DFT results

With r2SCAN+rVV10, we obtain for a free-standing (112) slab of tetragonal (P42/nmc) Hf0.5Zr0.5O2 with 8 cation layers (indexed on a 3.6 × 3.6 × 5.2 Å cell, Hf and Zr in alternate planes, with 1 HF taken up on each face per 37 Å² cell) (remark: not checked against measurements; it may have no barrier to the lower form; sensitive to the arrangement of H; only metastable) a mean cation q_Bader (cation layer 7 from the higher-E_vac face) of 2.65 e and a mean cation q_Bader (cation layer 8 from the higher-E_vac face) of 2.66 e.